Crystal; Symmetry; System; Method; Electronic DOS in a window of about ±0.4 eV centered on the Fermi energy [states/eV per atom]; Spin polarization near the Fermi level [%]; Total spin moment m_s of the cell [μB]; Largest on-site spin moment [μB]
IrAg₂F₆; P-31m; neutral O in an interstitial position (Oᵢ), 27-atom cell; LDA; 0.562; -24.81; 4.074; 0.736